Computed values

1. NaZnP (P6_3/mmc), Ga-for-Zn substitution, 1 in 8: r2SCAN+D4 (remark: doubtful: the moment doesn't fit the electron count, so bands are partly filled on this k-mesh) calculated widest gap near the Fermi level 1.019 eV, calculated gap between filled and empty levels 0.000 eV
2. GeSiC3 (Imm2), B-for-C substitution (next to 3 C), 1 in 30: HSE06 density of states within about 0.4 eV of the Fermi level 0.066 states/eV per atom
3. Mg3Pr (Fm-3m): PBEsol+SOC largest spin moment on one atom 2.055 μB, largest orbital moment on one atom, in size 1.715 μB
4. CoPt2 (001) surface (I4_1/amd), 11.4 Å film: PBEsol+DMFT largest lasting moment of a d shell in the paramagnet 1.895 μB, largest instantaneous moment of a d shell 2.016 μB
5. InGa2Al3Sb6 (Cm), Hg-for-Ga substitution (site 2 of 2), 1 in 6: r²SCAN (remark: doubtful) substitution energy 1.03 eV
6. caesium hexafluorotitanate (Fm-3m): r²SCAN lattice constant a 9.034 Å; vs experiment: a = 8.96 Å (cubic, X-ray diffraction)
7. CaInF6 (Fm-3m): PET-MAD-S 1.6 (machine-learned potential) shear modulus (Hill average) 19.00 GPa, Young's modulus (Hill average) 51.20 GPa, elastic constant C11 135.3 GPa, elastic constant C12 16.23 GPa, elastic constant C44 6.58 GPa, Poisson's ratio (Hill average) 0.347
8. GaAl4PAs4 (100) surface (Imm2), 4.0 Å film: r²SCAN surface energy 0.69 J/m2
9. NiAu (P4/nmm), (001) surface, 20.8 Å film: PBEsol density of states within about 0.2 eV of the Fermi level 1.087 states/eV per atom, spin polarisation near the Fermi level -61.78 %, largest spin moment on one atom 0.525 μB, orbital moment of the most magnetic element 0.054 μB
10. Mg3Cd2Zn3Se8 (Pm), Ga substituting for Zn (site 2 of 3), 1 in 6: r2SCAN+D3(BJ)-ATM substitution energy 1.34 eV
11. TaFeCoGa (F-43m): MACE-MPA-0 (machine-learned potential) volume 13.0 Å³/atom
12. Au6CuAl2 (001) surface (Fmmm), 12.4 Å film: r2SCAN+SOC calculated band gap 0.00 eV